Computed values

Cd₂PCl, nanosheet, uniaxially strained in-plane by +2.4%, normal to a shortest lattice vector, remaining dimensions unchanged
functional: DFT-PBE
remark: doubtful: the gap is so narrow that the bands may be crossed or inverted
calculated min. direct gap: 0.024 eV

t-zirconium oxide, uniaxial strain ∥ [110]: +1.5%
functional: DFT-PBEsol
lattice parameter a: 3.605 Å
lattice constant c: 5.168 Å
D_calc: 6.093 g/cc
average nearest-neighbor distance: 2.079 Å
smallest first-neighbour distance of zirconium: 2.079 Å
maximum distance from Zr to its first-shell neighbors: 2.079 Å
measured: unstrained ZrO2 (tetragonal, P42/nmc): a = 5.11 Å (face-centred fluorite-type cell), density = 6.1 g/cm³